Calculated properties

one-shot HSE06 on r2SCAN+rVV10 orbitals and geometries gives a substrate-free Hf0.5Zr0.5O2 film with a thickness of 8 cation layers, cut parallel to the (101) plane of the polar Pca21 crystal (polar axis along c, alternating Hf and Zr planes, 3 HCl adsorbed per 37 Å² surface cell on each side) (remark: not checked against measurements; includes the effect of the field from its faces' net charge; the bare film is only metastable; it may have no barrier to the lower form; only metastable) an energy of adsorption on the initially bare film, per HCl (negative when energetically favoured) of -1.272 eV.
one-shot HSE06 on r2SCAN+rVV10 orbitals and geometries predicts that a substrate-free HfO2 film with a thickness of 2 cation layers, cut parallel to the (010) plane of the polar Pca21 crystal (polar c axis, 2 O replaced with F (2 F per O) on each face of a 26 Å² surface cell) (remark: not checked against measurements; the bare film is only metastable; it may have no barrier to the lower form; only metastable) has a formation energy of the F-substituted slab from the clean slab and HF with loss of H2O, per O replaced by 2 F (negative if favourable) of -2.177 eV and an ionisation potential shift relative to the clean slab (measured from the bulk valence band maximum, averaged over the two faces) of 2.51 eV.
HSE06 on r2SCAN+rVV10 geometries gives a substrate-free ZrO2 film with a thickness of 8 cation layers, cut parallel to the (101) plane of the polar Pca21 crystal (polarization along c, 1 NH2⁻ adsorbed on the positive surface and 1 H⁺ on the negative surface per 37 Å² cell) (remark: not checked against measurements; the bare film is only metastable) a ΔE per surface charge pair added by NH3 uptake, vs. the bare slab (negative if favorable) of -2.202 eV.